Computed values

ordered Hf0.5Zr0.5O2 in No. 7, substitutional W on the Hf site next to substitutional Al on the Zr site, polar orthorhombic phase, Hf and Zr in alternate (001) planes, charge -3, spin 1, about C1 symmetry, nucleus: Al with 6 O at 1.83 to 2.09 Å, part of the defect, 3.66 Å from the atom with the most spin by HSE06 (remark: the isotropic part lacks core polarization) → aluminum-27 A-tensor principal value closest to zero 12.0 MHz, ²⁷Al principal hyperfine constant Aii (middle in magnitude) 12.4 MHz, principal ²⁷Al hyperfine coupling of largest magnitude 14.8 MHz
bare Cu(100), surface Cu atom (bonded to H and 8 Cu, and to Si of the adsorbate; 0.1 Å above the adsorbate-free surface's top heavy atom) beside reacted SiH2I2 (split into SiH2 (on Cu) and 2 × I (on Cu)), coverage 0.99 per nm² by RPBE ΔSCF on r2SCAN+rVV10 geometries (remark: its lab check passed, but had no case like this; other products may be lower) → Cu 2p3/2 binding energy (referenced to the Fermi level, calibrated to one measured line) 933.08 eV, ΔEB(Cu 2p3/2) relative to the substrate line 0.27 eV
monoclinic hafnium oxide, substitutional Lu on the Hf site next to substitutional Lu on the Hf site, M_tot = 1 μ_B at q = -1, M_tot = 0 μ_B at q = -2, metastable state at q = -2 by r²SCAN (remark: one charge is never the lowest (negative U); the pair isn't bound at some charges) → ΔQ in the one-dimensional configuration coordinate diagram (-1/-2) 1.78 amu^½ Å, maximum displacement of any atom between the q = -1 and q = -2 geometries 0.09 angstrom
single magnesium adatom at a close-packed step of Au(100) by r2SCAN+rVV10 → E_step − E_terrace (adatom at the lower step edge) -0.268 eV
α-cristobalite SiO2(101) with 4.9 single silanols per nm², band of the C-O stretch of CO bonded to Ru (the lower in wavenumber of 2 such; one mode per cell) at the reacting site after the step Ru(chd)(CO)3 → Ru(chd)(CO)2* + CO (chd = 1,3-cyclohexadiene), 1.6 nm² cell by rev-vdW-DF2 (remark: not checked against measurements; the product may have lower forms) → infrared band strength per cell for out-of-plane polarisation 4.9 km/mol
ion-pair production in the gas phase (e + Ta(SiH3)F4 → Ta(SiH3)F3⁺ + F⁻ + e) by CCSD(T)//ωB97X-D3(BJ) (remark: not checked against measurements) → Eth (thermochemical, 0 K) 9.90 eV
diamond-cubic Ge in Fd-3m, Pt on Ge's site, at the measured lattice, charge +1, spin 1/2, about C3v symmetry, nucleus: Ge with 4 Ge at 2.45 Å, 7.97 Å from the atom with the most spin, mean of 3 alike by HSE06 (remark: sensitive to the k-mesh; rough, as it's sensitive to the k-mesh; the isotropic part lacks core polarization) → ⁷³Ge hyperfine principal value A1 (ordered by increasing magnitude) -6.87 MHz, germanium-73 hyperfine tensor eigenvalue with the middle absolute value -7.03 MHz, largest-magnitude principal value of the ⁷³Ge hyperfine tensor -8.64 MHz
the reaction O2* → 2 O* on Rh(211) precovered with 5.6 Cl per nm², 1.07 nm² cell by optB88-vdW//rev-vdW-DF2 (remark: the same calculation in rev-vdW-DF2 missed its lab check on clean surfaces' barriers; the saddle is mainly another motion than the bond's breaking) → activation energy of the reverse reaction from the separately adsorbed products 1.93 eV, difference in gas-referenced transition-state energy between the covered and clean surfaces (covered − clean) 1.12 eV